Q: What does ωB97M-V//r2SCAN+rVV10 give for the reaction [C4H10O2Si]H* + Ru(EtCp)2 → [C4H10O2Si]Ru(EtCp)* + EtCpH (Ru(EtCp)2 = bis(ethylcyclopentadienyl)ruthenium) at a full inhibitor layer of butyltrihydroxysilane (bound by Si(nBu)(OH)3 + H* → SiC4H11O2* + H2O; 2.8 per nm²), less one molecule per cell, on a-SiO₂ (4.1 OH/nm²) (1.45 nm² cell) (remark: not checked against measurements; an unconfirmed saddle; one patch of a glass that a learned potential made; the slab has a lower form)?
A: The ΔE‡ relative to the separated reactants is 1.24 eV and the Ea from the adsorbed state is 2.37 eV.